Calculated properties

HSE06 hybrid DFT run on monoclinic HfO2 (space group P21/c), La on Hf's site next to interstitial Cu, in its lowest form at each charge (remark: not checked against measurements) finished: lowest eigenvalue of the elastic dipole tensor in charge state 0 (positive for lattice expansion) = 18.7 eV, intermediate eigenvalue of the elastic dipole tensor in charge state 0 (positive for lattice expansion) = 22.8 eV, largest eigenvalue of the defect force-dipole tensor at charge 0 (positive when the defect expands the lattice) = 34.1 eV
HSE06 hybrid DFT run on wurtzite ZnO (space group P63mc), N–Ag complex (N_O–Ag_Zn), lowest-energy configuration for each charge state (remark: not checked against measurements) finished: P_min (q = -1, E_F at VBM), lowest principal value of the elastic dipole tensor P_ij (P > 0 for expansion) = 5.7 eV, intermediate principal double-force moment of the defect (elastic dipole, positive = expansive), charge -1, Fermi level at the top of the valence band = 7.9 eV, elastic dipole tensor, max. principal value (q = -1, E_F at VBM, > 0 for expansion) = 7.9 eV
DD-r2SCAN run on diamond cubic Si (space group Fd-3m), Au on Si's site next to interstitial H, in its lowest form at each charge finished: P_min (q = -1, E_F at VBM), lowest principal value of the elastic dipole tensor P_ij (P > 0 for expansion) = -1.2 eV, intermediate principal double-force moment of the defect (elastic dipole, positive = expansive), charge -1, Fermi level at the top of the valence band = 2.0 eV, elastic dipole tensor, max. principal value (q = -1, E_F at VBM, > 0 for expansion) = 8.5 eV
DD-r2SCAN run on zinc-blende GaAs, vacancy–Sn complex (V_Ga–Sn_Ga), lowest-energy configuration for each charge state finished: lowest eigenvalue of the elastic dipole tensor in charge state 0 (positive for lattice expansion) = -2.8 eV, intermediate eigenvalue of the elastic dipole tensor in charge state 0 (positive for lattice expansion) = -1.9 eV, largest eigenvalue of the defect force-dipole tensor at charge 0 (positive when the defect expands the lattice) = 2.6 eV
HSE06 hybrid DFT run on CaF2 (space group Fm-3m), O on F's site next to interstitial F, in its lowest form at each charge (remark: the spin is unsure; not checked against measurements) finished: lowest eigenvalue of the elastic dipole tensor in charge state 0 (positive for lattice expansion) = 3.3 eV, intermediate eigenvalue of the elastic dipole tensor in charge state 0 (positive for lattice expansion) = 5.7 eV, largest eigenvalue of the defect force-dipole tensor at charge 0 (positive when the defect expands the lattice) = 5.7 eV
GGA-PBEsol run on rock-salt ZrN, vacancy–Sn complex (V_Zr–Sn_Zr), in the lowest-energy configuration along its migration path (remark: a rival form or path lies close; not checked against measurements) finished: lowest eigenvalue of the elastic dipole tensor (positive for lattice expansion) = -1.5 eV, P_2, elastic dipole tensor eigenvalue with P_1 ≤ P_2 ≤ P_3 (positive for expansion) = -1.1 eV, largest principal value of the elastic dipole tensor (positive for lattice expansion) = -1.1 eV
DD-r2SCAN run on rhombohedral AlLaO3, Co substitutional on Al (Co_Al), lowest-energy configuration for each charge state (remark: rough, as the host's stress is far from linear; the supercell may bias an open shell's anisotropy; not checked against measurements) finished: P_min (q = -1, E_F at VBM), lowest principal value of the elastic dipole tensor P_ij (P > 0 for expansion) = 10.5 eV, intermediate principal double-force moment of the defect (elastic dipole, positive = expansive), charge -1, Fermi level at the top of the valence band = 12.7 eV, elastic dipole tensor, max. principal value (q = -1, E_F at VBM, > 0 for expansion) = 12.7 eV
HSE06 hybrid DFT run on α-Al2O3, La–Hf complex (La_Al–Hf_Al), lowest-energy configuration for each charge state (remark: the supercell may bias an open shell's anisotropy; not checked against measurements) finished: P_min (q = -1, E_F at VBM), lowest principal value of the elastic dipole tensor P_ij (P > 0 for expansion) = 37.7 eV, intermediate principal double-force moment of the defect (elastic dipole, positive = expansive), charge -1, Fermi level at the top of the valence band = 58.0 eV, elastic dipole tensor, max. principal value (q = -1, E_F at VBM, > 0 for expansion) = 67.1 eV
DD-r2SCAN run on 4H-SiC (space group P63mc), As on Si's site next to Mg on Si's site, in its lowest form at each charge (remark: not checked against measurements) finished: P_min (q = +1, E_F at VBM), lowest principal value of the elastic dipole tensor P_ij (P > 0 for expansion) = 12.9 eV, intermediate principal double-force moment of the defect (elastic dipole, positive = expansive), charge +1, Fermi level at the top of the valence band = 13.4 eV, elastic dipole tensor, max. principal value (q = +1, E_F at VBM, > 0 for expansion) = 14.3 eV
GGA-PBEsol run on HfSiO4 (space group I41/amd), interstitial Co, in the lowest form on its migration path (remark: a rival form or path lies close; the supercell may bias an open shell's anisotropy; not checked against measurements) finished: lowest eigenvalue of the elastic dipole tensor in charge state 0 (positive for lattice expansion) = 4.8 eV, intermediate eigenvalue of the elastic dipole tensor in charge state 0 (positive for lattice expansion) = 7.8 eV, largest eigenvalue of the defect force-dipole tensor at charge 0 (positive when the defect expands the lattice) = 14.6 eV
r2SCAN meta-GGA run on rutile GeO2 (space group P42/mnm), interstitial Pt, in the lowest form on its migration path (remark: not checked against measurements) finished: P_min (q = +2, E_F at VBM), lowest principal value of the elastic dipole tensor P_ij (P > 0 for expansion) = 32.6 eV, intermediate principal double-force moment of the defect (elastic dipole, positive = expansive), charge +2, Fermi level at the top of the valence band = 36.3 eV, elastic dipole tensor, max. principal value (q = +2, E_F at VBM, > 0 for expansion) = 47.0 eV
GGA-PBEsol run on zinc-blende AlAs (space group F-43m), Hf on Al's site next to a vacancy of Al, in the lowest form on its migration path (remark: not checked against measurements) finished: P_min (q = -2, E_F at VBM), lowest principal value of the elastic dipole tensor P_ij (P > 0 for expansion) = -9.4 eV, intermediate principal double-force moment of the defect (elastic dipole, positive = expansive), charge -2, Fermi level at the top of the valence band = -5.6 eV, elastic dipole tensor, max. principal value (q = -2, E_F at VBM, > 0 for expansion) = -3.7 eV
r2SCAN meta-GGA run on monoclinic ZrO2 (space group P21/c), N on O's site next to Sc on Zr's site, in its lowest form at each charge (remark: the supercell may bias an open shell's anisotropy; not checked against measurements) finished: P_min (q = +1, E_F at VBM), lowest principal value of the elastic dipole tensor P_ij (P > 0 for expansion) = -0.7 eV, intermediate principal double-force moment of the defect (elastic dipole, positive = expansive), charge +1, Fermi level at the top of the valence band = 0.5 eV, elastic dipole tensor, max. principal value (q = +1, E_F at VBM, > 0 for expansion) = 6.4 eV
HSE06 hybrid DFT run on wurtzite GaN (space group P63mc), Ca on Ga's site next to interstitial Ga, in its lowest form at each charge (remark: not checked against measurements) finished: P_min (q = +2, E_F at VBM), lowest principal value of the elastic dipole tensor P_ij (P > 0 for expansion) = 24.6 eV, intermediate principal double-force moment of the defect (elastic dipole, positive = expansive), charge +2, Fermi level at the top of the valence band = 26.3 eV, elastic dipole tensor, max. principal value (q = +2, E_F at VBM, > 0 for expansion) = 28.3 eV
DD-r2SCAN run on zinc-blende InP, vacancy–Mg complex (V_P–Mg_In), lowest-energy configuration for each charge state finished: P_min (q = +2, E_F at VBM), lowest principal value of the elastic dipole tensor P_ij (P > 0 for expansion) = 7.9 eV, intermediate principal double-force moment of the defect (elastic dipole, positive = expansive), charge +2, Fermi level at the top of the valence band = 10.3 eV, elastic dipole tensor, max. principal value (q = +2, E_F at VBM, > 0 for expansion) = 10.3 eV
DD-r2SCAN run on hexagonal La2O3 (space group P-3m1), vacancy–Hf complex (V_La–Hf_La), lowest-energy configuration for each charge state (remark: not checked against measurements) finished: lowest eigenvalue of the elastic dipole tensor in charge state 0 (positive for lattice expansion) = 0.7 eV, intermediate eigenvalue of the elastic dipole tensor in charge state 0 (positive for lattice expansion) = 4.8 eV, largest eigenvalue of the defect force-dipole tensor at charge 0 (positive when the defect expands the lattice) = 6.7 eV
HSE06 hybrid DFT run on beta-Ga2O3, Fe–Be complex (Fe_Ga–Be_Ga), lowest-energy configuration for each charge state (remark: the supercell may bias an open shell's anisotropy; not checked against measurements) finished: lowest eigenvalue of the elastic dipole tensor in charge state 0 (positive for lattice expansion) = -13.1 eV, intermediate eigenvalue of the elastic dipole tensor in charge state 0 (positive for lattice expansion) = -7.3 eV, largest eigenvalue of the defect force-dipole tensor at charge 0 (positive when the defect expands the lattice) = -0.5 eV
r2SCAN meta-GGA run on alpha-quartz SiO2, H–Sn complex (H_i–Sn_Si), lowest-energy configuration for each charge state (remark: not checked against measurements) finished: P_min (q = +1, E_F at VBM), lowest principal value of the elastic dipole tensor P_ij (P > 0 for expansion) = -1.0 eV, intermediate principal double-force moment of the defect (elastic dipole, positive = expansive), charge +1, Fermi level at the top of the valence band = 2.1 eV, elastic dipole tensor, max. principal value (q = +1, E_F at VBM, > 0 for expansion) = 6.3 eV
HSEsol run on C-type Y2O3, Zr–Ca complex (Zr_Y–Ca_Y), lowest-energy configuration for each charge state (remark: not checked against measurements) finished: lowest eigenvalue of the elastic dipole tensor in charge state 0 (positive for lattice expansion) = -6.4 eV, intermediate eigenvalue of the elastic dipole tensor in charge state 0 (positive for lattice expansion) = -5.1 eV, largest eigenvalue of the defect force-dipole tensor at charge 0 (positive when the defect expands the lattice) = -3.5 eV
HSE06 hybrid DFT run on MgO (space group Fm-3m), Na–Al complex (Na_Mg–Al_Mg), lowest-energy configuration for each charge state (remark: not checked against measurements) finished: lowest eigenvalue of the elastic dipole tensor in charge state 0 (positive for lattice expansion) = -0.6 eV, intermediate eigenvalue of the elastic dipole tensor in charge state 0 (positive for lattice expansion) = 0.9 eV, largest eigenvalue of the defect force-dipole tensor at charge 0 (positive when the defect expands the lattice) = 1.6 eV
r2SCAN meta-GGA run on wurtzite AlN, Zr–O complex (Zr_Al–O_N), lowest-energy configuration for each charge state (remark: the spin is unsure; not checked against measurements) finished: lowest eigenvalue of the elastic dipole tensor in charge state 0 (positive for lattice expansion) = 6.8 eV, intermediate eigenvalue of the elastic dipole tensor in charge state 0 (positive for lattice expansion) = 11.9 eV, largest eigenvalue of the defect force-dipole tensor at charge 0 (positive when the defect expands the lattice) = 18.9 eV
r2SCAN meta-GGA run on c-BN, Mg–C complex (Mg_B–C_N), lowest-energy configuration for each charge state (remark: not checked against measurements) finished: P_min (q = -1, E_F at VBM), lowest principal value of the elastic dipole tensor P_ij (P > 0 for expansion) = 23.8 eV, intermediate principal double-force moment of the defect (elastic dipole, positive = expansive), charge -1, Fermi level at the top of the valence band = 31.3 eV, elastic dipole tensor, max. principal value (q = -1, E_F at VBM, > 0 for expansion) = 31.3 eV
r2SCAN meta-GGA run on HfZrO4 (space group Pc), C on O's site next to Y on Zr's site, an ordered alloy, in its lowest form at each charge (remark: not checked against measurements) finished: P_min (q = +1, E_F at VBM), lowest principal value of the elastic dipole tensor P_ij (P > 0 for expansion) = 7.9 eV, intermediate principal double-force moment of the defect (elastic dipole, positive = expansive), charge +1, Fermi level at the top of the valence band = 11.9 eV, elastic dipole tensor, max. principal value (q = +1, E_F at VBM, > 0 for expansion) = 21.1 eV
GGA-PBEsol run on ZrSiO4 (space group I41/amd), interstitial W (W_i), in the lowest-energy configuration along its migration path (remark: the supercell may bias an open shell's anisotropy; not checked against measurements) finished: P_min (q = +2, E_F at VBM), lowest principal value of the elastic dipole tensor P_ij (P > 0 for expansion) = 12.5 eV, intermediate principal double-force moment of the defect (elastic dipole, positive = expansive), charge +2, Fermi level at the top of the valence band = 13.4 eV, elastic dipole tensor, max. principal value (q = +2, E_F at VBM, > 0 for expansion) = 24.9 eV